{"compound": "YCuP", "space_group": "P6₃/mmc", "system": "neutral vacant P site, cell size N_atoms = 24", "method": "r2SCAN meta-GGA", "mean outward shift of the defect site's first shell of neighbours [Å]": -0.028, "largest shift of a host atom [Å]": 0.028}
{"compound": "UPO4Cl", "space_group": "Cmcm", "method": "v2-sregTM", "largest spin moment on one atom [μB]": 1.979}
{"compound": "ordered Cs₀.₅Na₂Li₀.₅Bi", "space_group": "P3m1", "method": "PET-MAD-S 1.6+D3(BJ) (machine-learned potential)", "bulk modulus [GPa]": 14}
{"compound": "Sb₃AsS₆", "space_group": "Pmc2₁", "method": "rev-vdW-DF2", "remark": "doubtful: it includes the strain energy of another functional's geometry", "formation energy [eV/atom]": -0.32}
{"compound": "TaNiB", "space_group": "Cmcm", "system": "(001) facet, film thickness 7.6 Å", "method": "r2SCAN meta-GGA", "remark": "doubtful", "density of states within about 0.2 eV of the Fermi level [states/eV per atom]": 0.599}
{"compound": "LaRu₂Sb₂", "space_group": "I4/mmm", "system": "(101) facet, film thickness 4.1 Å", "method": "r2SCAN meta-GGA", "density of states within about 0.2 eV of the Fermi level [states/eV per atom]": 1.041}
{"compound": "MoW₃ReS₉Te", "space_group": "Cm", "method": "r2SCAN+D3(BJ)", "density of states within about 0.4 eV of the Fermi level [states/eV per atom]": 0.290, "spin polarisation near the Fermi level [%]": 13.51, "largest spin moment on one atom [μB]": 0.587, "energy of mixing from Mo4ReS9Te and W4ReS9Te in the Cm structure [meV/atom]": 2.104}
{"compound": "Sc₂ZrIn", "system": "(100) surface slab, ~13 Å slab cut parallel to {110} of the tetragonal parent structure, with Li occupying the outermost Sc sites", "method": "HISS", "calculated band gap [eV]": 0.00}
{"compound": "Al₆P₂As₃Sb", "space_group": "Pmm2", "system": "neutral F at an interstitial site, cell size N_atoms = 24", "method": "GGA-PBEsol", "largest shift of a host atom [Å]": 0.362}
{"compound": "CrIr", "space_group": "P4/mmm", "system": "(110) facet, film thickness 16.8 Å", "method": "r2SCAN meta-GGA", "calculated band gap [eV]": 0.00}
{"compound": "Ca₉Sn₃O₂", "space_group": "P3̄m1", "method": "HSE06 hybrid DFT", "calculated widest gap near the Fermi level [eV]": 0.547, "calculated gap between filled and empty levels [eV]": 0.547}
{"compound": "La₆In₂Al", "space_group": "P31m", "system": "neutral Al-on-In antisite defect, cell size N_atoms = 27", "method": "HSE06 hybrid DFT", "density of states within about 0.4 eV of the Fermi level [states/eV per atom]": 0.950}
{"compound": "FeRh₂Pt", "space_group": "P4/mmm", "system": "neutral vacant Fe site, supercell size: 32 atoms, reference: pure elements", "method": "HSE06 hybrid DFT", "remark": "doubtful: it includes the strain energy of another functional's geometry", "formation energy [eV]": 3.14}
{"compound": "InGa2AlSe4", "space_group": "P3m1", "system": "Hg substituting for Al (next to 1 In and 3 Se), 1 in 6", "method": "HSE06+D3(BJ)", "calculated widest gap near the Fermi level [eV]": 1.217, "calculated gap between filled and empty levels [eV]": 0.000}
{"compound": "ordered PbS₀.₂Se₀.₆Te₀.₂", "space_group": "Cm", "system": "neutral Pb-on-Se antisite defect (site 3 of 3), cell size N_atoms = 30", "method": "HSE06 hybrid DFT", "remark": "doubtful: the moment doesn't fit the electron count, so bands are partly filled on this k-mesh", "net spin moment of the cell [μB]": 1.5, "largest spin moment on one atom [μB]": 0.290}
{"compound": "ordered PbS₀.₂Te₀.₈", "space_group": "R3̄m", "method": "HSE06 hybrid DFT", "calculated smallest direct gap [eV]": 1.056}